DFT results

tBuCOOH adsorbed on bare TiN(100) (non-dissociative adsorption, θ = 0.86 nm⁻²) was studied in r2SCAN+rVV10 (remark: at best metastable, as a reacted form is lower in r2SCAN+rVV10), where its shortest bond from adsorbate O to surface Ti equals 1.98 Å, its shortest bond from adsorbate C to surface N equals 1.48 Å, its largest change in C-O bond length on adsorption equals 0.199 Å, its largest change in C-C bond length on adsorption equals 0.033 Å and its largest change in C-H bond length on adsorption equals 0.010 Å.